Calculated properties

the reaction MoH2(EtCp)2* + O* → MoH2(EtCp)* + cyclo[C(CH2CH3)(O)CHCHCHCH]* on Mo(110) was studied in RPBE//rev-vdW-DF2 (remark: this method puts whole depositions too far uphill), where its energy of reaction with all species adsorbed separately equals 0.90 eV. *CH2CH → *C2H2 + *H over Ru(10-15) was studied in r2SCAN+rVV10//rev-vdW-DF2 (remark: not checked against measurements), where its energy of reaction with all species adsorbed separately equals -0.67 eV.